Task: estimate the r2SCAN meta-GGA result for tetragonal MgTiPt2 (space group P4/mmm, #123).
Answer: net moment 0.15 μB per atom

Q: What does r2SCAN meta-GGA give for rhombohedral Co3PtAl4 (space group R3, #146)?
A: The net moment is 0.31 μB per atom.

Task: estimate the HSE06 hybrid DFT result for tetragonal PrRhSi (space group P4/nmm, #129).
Answer: net moment 0.76 μB per atom

Q: What does HSE06+D3(BJ) give for CdI2-type vanadium(IV) telluride (shear strain of +2.25% between the [1-100] and [11-20] directions)?
A: The net moment is 0.42 μB per atom.

Task: estimate the DFT (PBEsol) result for rhombohedral LiFePb2O6 (space group R3, #146).
Answer: net moment 0.13 μB per atom

Task: estimate the M06-2X result for La2Mn2O3Te2 (space group Immm).
Answer: net moment 0.00 μB per atom

Q: What does WC give for tetragonal Ag2NiSn (space group P4/mmm, #123) (at the lattice parameters of Cu2NiSn)?
A: The net moment is 0.00 μB per atom.

Q: What does vdW-DF-cx give for triclinic manganese(II) orthovanadate (space group P-1, #2)?
A: The net moment is 1.15 μB per atom.